Calculated properties

According to PBEsol on HSE06 geometries, an Al dopant on a Ge site in tetragonal GeO2 (charge 0, spin 1/2, about Cs symmetry, nucleus: Ge with 6 O at 1.83 to 1.98 Å, 1.98 Å from the atom with the most spin) has a quadrupole coupling eQVzz/h of ⁷³Ge of 17.0 MHz and a net spin on the atom (in its Voronoi cell) of -0.005 electrons. At the DD-PBE0 on HSE06 geometries level, a Ga vacancy defect complexed with a Ge dopant on a Ga site in hexagonal GaN (charge +1, spin 3/2, about C1 symmetry, nucleus: Ge with 4 N at 1.81 to 1.90 Å, part of the defect, 5.13 Å from the atom with the most spin) (remark: the ground state is unsure) shows a quadrupole coupling eQVzz/h of ⁷³Ge of 30.6 MHz and a net spin on the atom (in its Voronoi cell) of -0.001 electrons.